Calculated properties

Q: What does r2SCAN+rVV10 give for an inhibitor layer of butanal (bound by butanal → C4H7O* + ½ H2) on clean Pt(111) (1.67 nm² periodic slab, molecular surface concentration 0.6 nm⁻²)?
A: The average length of the C–Pt bonds anchoring the molecules to the surface is 1.95 Å, the average length of the O–Pt bonds anchoring the molecules to the surface is 2.19 Å, the mean Q_Bader of a molecule's largest adsorbed fragment is -0.02 e and the change in the surface-normal dipole moment per cell compared with the uninhibited surface, positive if its positive end is on the vacuum side is 0.52 e Å.